Computed values

Calculations on Ag₄Au₅Cu (space group P2/m) with PET-OMat-S (machine-learned potential) (remark: doubtful: the cell and its end members may not have kept one structure) yield a formation energy referenced to the P2/m phases of Ag₉Cu and Au₉Cu of -69.40 meV per atom.